Computed values

trigonal BaSr$_3$Si$_8$ (P-3m1, no. 164)
functional: DFT (PBEsol)
V/N: 23.3 Å3/atom

tetragonal Y$_6$Au$_4$AlGa (I4/mmm, no. 139)
functional: HSE06 hybrid DFT
V/N: 23.3 Å3/atom

cubic Na$_3$LiCa$_4$Tl$_4$Sn$_4$ (P-43m, no. 215)
functional: HSE06 hybrid DFT
V/N: 27.6 Å3/atom

orthorhombic Hf$_6$AlInP$_2$ (Amm2, no. 38)
functional: HSEsol
V/N: 19.8 Å3/atom

EuAuZn2Ge (Fmm2)
functional: r2SCAN meta-GGA
V/N: 19.8 Å3/atom

TaV3Pd4 (I4mm)
functional: r2SCAN meta-GGA
V/N: 14.8 Å3/atom

Sr2Mg2Zn3CuSi4 (Cm)
functional: r2SCAN meta-GGA
V/N: 19.6 Å3/atom

hexagonal Lu$_3$NiAl$_3$Ge$_2$ (P-62m, no. 189)
functional: DFT (PBEsol)
V/N: 17.8 Å3/atom